Task: estimate the r²SCAN result for Sc2Rh5InSi2 [#127].
Answer: states at the Fermi level per eV per atom of its element (Sc 3d) 0.43, states at the Fermi level per eV per atom of its element (Rh 4d) 0.25, states at the Fermi level per eV per atom of its element (In 5s) 0.040, states at the Fermi level per eV per atom of its element (In 5p) 0.14 and states at the Fermi level per eV per atom of its element (Si 3p) 0.13

Q: What does r²SCAN give for Zr2Ir3Si5 [#72]?
A: The states at the Fermi level per eV per atom of its element (Zr 4d) is 0.49, the states at the Fermi level per eV per atom of its element (Ir 5d) is 0.17 and the states at the Fermi level per eV per atom of its element (Si 3p) is 0.092.

Q: What does r²SCAN give for Y3Ni4B4C3 [#139]?
A: The states at the Fermi level per eV per atom of its element (Y 4d) is 0.31, the states at the Fermi level per eV per atom of its element (Ni 3d) is 0.46, the states at the Fermi level per eV per atom of its element (B 2p) is 0.15 and the states at the Fermi level per eV per atom of its element (C 2p) is 0.096.

Q: What does r²SCAN give for Sr2AgAu [#26]?
A: The states at the Fermi level per eV per atom of its element (Sr 4d) is 0.56, the states at the Fermi level per eV per atom of its element (Ag 4d) is 0.024 and the states at the Fermi level per eV per atom of its element (Au 5d) is 0.034.